Compound, Symmetry, Case, Method, Result
monoclinic Ni2PdRuSi4, "Pm, No. 6", -, PBEsol, density of electronic states g(E) within roughly 0.2 eV on either side of the Fermi level 0.247 states/eV per atom
delafossite CoPdO2, -, pressure: 6 GPa, optB88-vdW, density of electronic states g(E) within roughly 0.2 eV on either side of the Fermi level 0.172 states/eV per atom; mean Fermi speed 4.927 10⁵ m/s
fcc cobalt, -, "uniaxially strained by +1.5% along [111], zero transverse strain", PBE, mean nearest-neighbor separation 2.488 Å; shortest Co–neighbor distance in the first coordination shell 2.488 Å; maximum distance from Co to its first-shell neighbors 2.513 Å
monoclinic ReVNb2, "P2/m, No. 10", "ε_[010] = +1%, uniaxial", PET-OMat-S (machine-learned potential), E_strain 0.834 meV per atom; longitudinal stress in uniaxial tension (+) or compression (−) 1.609 GPa